First-principles data

## SrSe (Fm-3m), on the lattice of SrTe
SevenNet-l3i5+D3(BJ) (machine-learned potential) results
longitudinal sound velocity v$_{l}$ (polycrystalline): 2.986 km/s
shear sound speed (polycrystalline): 1.896 km/s
θ$_{D}$ from elastic constants: 187.5 K

## full-Heusler VFe$_{2}$Al
MACE-MPA-0 (machine-learned potential) results
longitudinal sound velocity v$_{l}$ (polycrystalline): 7.647 km/s
shear sound speed (polycrystalline): 4.387 km/s
θ$_{D}$ from elastic constants: 638.5 K

## cubic tin telluride
DFT (LDA) results
longitudinal sound velocity v$_{l}$ (polycrystalline): 3.763 km/s
shear sound speed (polycrystalline): 2.260 km/s
θ$_{D}$ from elastic constants: 238.1 K
experiment: longitudinal speed of sound = 3250 m/s (ultrasonic pulse echo), transverse speed of sound = 1838 m/s, Debye temperature = 140 K (cubic)

## K6MnCl8 (Fm-3m)
PET-OMat-S (machine-learned potential) results
longitudinal sound velocity v$_{l}$ (polycrystalline): 3.801 km/s
shear sound speed (polycrystalline): 2.140 km/s
θ$_{D}$ from elastic constants: 221.1 K

## fcc copper
DFT (PBEsol) results
remark: doubtful
longitudinal sound velocity v$_{l}$ (polycrystalline): 5.303 km/s
shear sound speed (polycrystalline): 2.565 km/s
θ$_{D}$ from elastic constants: 382.9 K
experiment: longitudinal speed of sound = 4.7 km/s (polycrystal, 293 K), transverse speed of sound = 2.27 km/s (approximate), Debye temperature = 315 K (fcc, 298 K)

## La2RuAlO6 (Fm-3m)
MACE-MPA-0 (machine-learned potential) results
longitudinal sound velocity v$_{l}$ (polycrystalline): 6.229 km/s
shear sound speed (polycrystalline): 2.933 km/s
θ$_{D}$ from elastic constants: 430.8 K

## Li$_{3}$In (Fm$\bar{3}$m)
PET-MAD-S 1.6 (machine-learned potential) results
longitudinal sound velocity v$_{l}$ (polycrystalline): 3.501 km/s
shear sound speed (polycrystalline): 1.803 km/s
θ$_{D}$ from elastic constants: 227.9 K

## RuGe (Pm$\bar{3}$m)
DFT (PBE) results
longitudinal sound velocity v$_{l}$ (polycrystalline): 5.427 km/s
shear sound speed (polycrystalline): 2.579 km/s
θ$_{D}$ from elastic constants: 358.4 K